First-principles data

Ba4Cu3Zn [Pmm2] was studied in r2SCAN, where its partial DOS of Ba 5d states at E_F per eV and Ba atom equals 0.92, its partial DOS of Cu 3d states at E_F per eV and Cu atom equals 0.047 and its partial DOS of Zn 3d states at E_F per eV and Zn atom equals 0.006.
Within r2SCAN, IrV [Cmcm] is found to have a partial DOS of V 3d states at E_F per eV and V atom of 0.50 and a partial DOS of Ir 5d states at E_F per eV and Ir atom of 0.15.
LaIr2In5 [Immm] was studied in r2SCAN, where its partial DOS of La 5d states at E_F per eV and La atom equals 0.41, its partial DOS of La 4f states at E_F per eV and La atom equals 0.12, its partial DOS of Ir 5d states at E_F per eV and Ir atom equals 0.51, its partial DOS of In 5s states at E_F per eV and In atom equals 0.040 and its partial DOS of In 5p states at E_F per eV and In atom equals 0.32.
Within r2SCAN, BaSr2Sn6 [P6/mmm] is found to have a partial DOS of Ba 5d states at E_F per eV and Ba atom of 0.33, a partial DOS of Sr 4d states at E_F per eV and Sr atom of 0.26, a partial DOS of Sn 5s states at E_F per eV and Sn atom of 0.11 and a partial DOS of Sn 5p states at E_F per eV and Sn atom of 0.33.
Within r2SCAN, ZnRuMnV [F-43m] is found to have a partial DOS of V 3d states at E_F per eV and V atom of 0.67, a partial DOS of Mn 3d states at E_F per eV and Mn atom of 1.01, a partial DOS of Ru 4d states at E_F per eV and Ru atom of 0.70 and a partial DOS of Zn 3d states at E_F per eV and Zn atom of 0.021.
Y2ScPdGa3Ge2 [Amm2] was studied in r2SCAN, where its partial DOS of Ge 4p states at E_F per eV and Ge atom equals 0.17.
Ga₂InPd₂La [P-3m1] was studied in r2SCAN, where its partial DOS of Ga 4p states at E_F per eV and Ga atom equals 0.48.
Zr₆ON₅ [C2/m] was studied in r2SCAN, where its partial DOS of Zr 4d states at E_F per eV and Zr atom equals 0.60, its partial DOS of O 2p states at E_F per eV and O atom equals 0.094 and its partial DOS of N 2p states at E_F per eV and N atom equals 0.12.
Ta6FeIn [Pm-3] was studied in r2SCAN, where its partial DOS of Ta 5d states at E_F per eV and Ta atom equals 0.91, its partial DOS of Fe 3d states at E_F per eV and Fe atom equals 0.42, its partial DOS of In 5s states at E_F per eV and In atom equals 0.032 and its partial DOS of In 5p states at E_F per eV and In atom equals 0.23.
GeNb₄Se₈ [P6₃/mmc] was studied in r2SCAN, where its partial DOS of Ge 4s states at E_F per eV and Ge atom equals 0.011, its partial DOS of Ge 4p states at E_F per eV and Ge atom equals 0.089, its partial DOS of Nb 4d states at E_F per eV and Nb atom equals 0.85 and its partial DOS of Se 4p states at E_F per eV and Se atom equals 0.11.
Within r2SCAN+rVV10, VCr₂Na₂Te₆ [C2/m] is found to have a partial DOS of Cr 3d states at E_F per eV and Cr atom of 0.14, a partial DOS of V 3d states at E_F per eV and V atom of 0.93, a partial DOS of Te 5s states at E_F per eV and Te atom of 0.004 and a partial DOS of Te 5p states at E_F per eV and Te atom of 0.27.
Within r2SCAN, SnRh₆Nb₅ [Cmmm] is found to have a partial DOS of Nb 4d states at E_F per eV and Nb atom of 1.11, a partial DOS of Rh 4d states at E_F per eV and Rh atom of 0.44, a partial DOS of Sn 5s states at E_F per eV and Sn atom of 0.044 and a partial DOS of Sn 5p states at E_F per eV and Sn atom of 0.22.
AlPtPd [Pnma] was studied in r2SCAN, where its partial DOS of Pd 4d states at E_F per eV and Pd atom equals 0.24, its partial DOS of Pt 5d states at E_F per eV and Pt atom equals 0.27 and its partial DOS of Al 3p states at E_F per eV and Al atom equals 0.27.
Within r2SCAN, Au₂AgHf [Fm-3m] is found to have a partial DOS of Hf 5d states at E_F per eV and Hf atom of 1.30, a partial DOS of Ag 4d states at E_F per eV and Ag atom of 0.054 and a partial DOS of Au 5d states at E_F per eV and Au atom of 0.11.
Within r2SCAN, Co₆MgY₁₂ [Im-3] is found to have a partial DOS of Y 4d states at E_F per eV and Y atom of 1.00 and a partial DOS of Co 3d states at E_F per eV and Co atom of 0.69.
Nb4ZnC3 [P63/mmc] was studied in r2SCAN, where its partial DOS of Nb 4d states at E_F per eV and Nb atom equals 0.25, its partial DOS of Zn 3d states at E_F per eV and Zn atom equals 0.012 and its partial DOS of C 2p states at E_F per eV and C atom equals 0.029.